DFT results

crystal & space group & method & remark & alloy formation enthalpy from the C2 parent compounds BaAl₂O₄ and BaGa₂O₄ [meV per atom] \\
\hline
triclinic Ba₂AlGa₃O₈ & P1, triclinic & rev-vdW-DF2 & doubtful: it includes the strain energy of another functional's geometry & 4.809 \\